{"formula": "amorphous InGaZnO4", "case": "In atom (bonded to 5 O; to 6 O without the defect; 2.44 Å from the defect) at an O vacancy (charge 0; the missing O was bonded to 2 In and 2 Zn; nearest metals In at 1.4 Å, Zn at 1.8 Å, In at 2.4 Å, Zn at 2.8 Å and In at 3.8 Å)", "xc": "HSE06 on r2SCAN geometries", "remark": "such values missed their lab check, which had only other elements; a learned potential made the glass; the sign means little, as η is near 1", "quadrupole coupling C_Q of ¹¹⁵In [MHz]": 220}
{"formula": "In-Ga-Zn oxide (amorphous, 4:2:3 metal atomic ratio)", "case": "In atom (bonded to 6 O; 3.94 Å from the defect) at an O vacancy holding one H (charge -1; as H on metal; the missing O was bonded to 3 In and 1 Zn; nearest metals In at 1.9 Å, In at 2.2 Å, In at 2.2 Å, In at 2.4 Å and Zn at 2.9 Å)", "xc": "LAK on r2SCAN geometries", "remark": "such values missed their lab check, which had only other elements; a learned potential made the glass; it may ionize in a larger cell; metals trap two of the electrons, and in HSE06 such forms are almost never as stable as charge +1", "quadrupole coupling C_Q of ¹¹⁵In [MHz]": -213}
{"formula": "In-Ga-Zn oxide (amorphous, 5:1:3 metal atomic ratio)", "case": "In atom (bonded to 5 O; 3.11 Å from the defect) at interstitial H (charge -1; as a hydroxyl; nearest metals Zn at 2.6 Å, In at 2.8 Å, In at 2.9 Å, In at 3.1 Å and In at 3.1 Å)", "xc": "LAK on r2SCAN geometries", "remark": "such values missed their lab check, which had only other elements; a learned potential made the glass; metals trap two of the electrons, and in HSE06 such forms are almost never as stable as charge +1; includes a lasting rearrangement of the glass", "quadrupole coupling C_Q of ¹¹⁵In [MHz]": 376}
{"formula": "In₂O₃ with an amorphous structure", "case": "In atom (bonded to 5 O; 3.13 Å from the defect) at an O vacancy (charge 0; the missing O was bonded to 3 In; nearest metals In at 1.9 Å, In at 2.4 Å, In at 3.1 Å, In at 3.7 Å and In at 3.8 Å)", "xc": "HSE06 on r2SCAN geometries", "remark": "such values missed their lab check, which had only other elements; a learned potential made the glass; the structure isn't a minimum in HSE06; it may ionize in a larger cell; includes a lasting rearrangement of the glass", "quadrupole coupling C_Q of ¹¹⁵In [MHz]": 344}
{"formula": "amorphous In-Zn oxide (In:Zn = 2:1)", "case": "In atom (bonded to 5 O; 3.60 Å from the defect) at an O vacancy holding two H (charge 0; as two H on metals; the missing O was bonded to 4 In; nearest metals In at 2.1 Å, In at 2.2 Å, In at 2.7 Å, In at 3.0 Å and In at 3.5 Å)", "xc": "r²SCAN", "remark": "such values missed their lab check, which had only other elements; a learned potential made the glass; the structure isn't a minimum in HSE06", "quadrupole coupling C_Q of ¹¹⁵In [MHz]": 360, "field-gradient asymmetry η": 0.46}
{"formula": "amorphous oxide of In and Ga in the atomic ratio 3:1", "case": "In atom (bonded to 6 O; 2.49 Å from the defect) at interstitial H (charge -1; as a hydroxyl; nearest metals In at 2.5 Å, In at 2.5 Å, In at 2.8 Å, In at 3.0 Å and In at 3.1 Å)", "xc": "r²SCAN", "remark": "such values missed their lab check, which had only other elements; a learned potential made the glass; it may ionize in a larger cell; metals trap two of the electrons, and in HSE06 such forms are almost never as stable as charge +1; includes a lasting rearrangement of the glass", "quadrupole coupling C_Q of ¹¹⁵In [MHz]": -199, "field-gradient asymmetry η": 0.64}
{"formula": "In-Ga-Zn oxide (amorphous, 3:1:2 metal atomic ratio)", "case": "In atom (bonded to 6 O; 3.12 Å from the defect) at interstitial H (charge -1; as a hydroxyl; nearest metals Zn at 2.4 Å, Zn at 2.4 Å, In at 2.6 Å, In at 2.7 Å and In at 2.9 Å)", "xc": "r²SCAN", "remark": "such values missed their lab check, which had only other elements; a learned potential made the glass; the structure isn't a minimum in HSE06; it may ionize in a larger cell; metals trap two of the electrons, and in HSE06 such forms are almost never as stable as charge +1; includes a lasting rearrangement of the glass", "quadrupole coupling C_Q of ¹¹⁵In [MHz]": 88, "field-gradient asymmetry η": 0.43}
{"formula": "amorphous In-Ga-Zn oxide (In:Ga:Zn = 4:1:1)", "case": "In atom (bonded to 5 O; 3.44 Å from the defect) at an O vacancy holding one H (charge -1; as H on metal; the missing O was bonded to 4 In; nearest metals Ga at 1.7 Å, In at 1.7 Å, In at 1.8 Å, In at 3.2 Å and Zn at 3.6 Å)", "xc": "HSE06 on r2SCAN geometries", "remark": "such values missed their lab check, which had only other elements; a learned potential made the glass; it may ionize in a larger cell; metals trap two of the electrons, and in HSE06 such forms are almost never as stable as charge +1", "quadrupole coupling C_Q of ¹¹⁵In [MHz]": 176}
{"formula": "In-Ga-Zn oxide (amorphous, 2:1:3 metal atomic ratio)", "case": "In atom (bonded to 5 O; 3.21 Å from the defect) at interstitial H (charge -1; as a hydroxyl; nearest metals Zn at 2.5 Å, Zn at 2.5 Å, Zn at 2.6 Å, In at 2.7 Å and In at 2.7 Å)", "xc": "r²SCAN", "remark": "such values missed their lab check, which had only other elements; a learned potential made the glass; metals trap two of the electrons, and in HSE06 such forms are almost never as stable as charge +1; includes a lasting rearrangement of the glass", "quadrupole coupling C_Q of ¹¹⁵In [MHz]": 282, "field-gradient asymmetry η": 0.50}
{"formula": "amorphous oxide of In and Zn in the atomic ratio 5:1", "case": "In atom (bonded to 6 O; 2.81 Å from the defect) at interstitial H (charge -1; as a hydroxyl; nearest metals In at 2.7 Å, In at 2.8 Å, In at 2.8 Å, In at 2.8 Å and In at 2.9 Å)", "xc": "LAK on r2SCAN geometries", "remark": "such values missed their lab check, which had only other elements; a learned potential made the glass; metals trap two of the electrons, and in HSE06 such forms are almost never as stable as charge +1; includes a lasting rearrangement of the glass", "quadrupole coupling C_Q of ¹¹⁵In [MHz]": 135}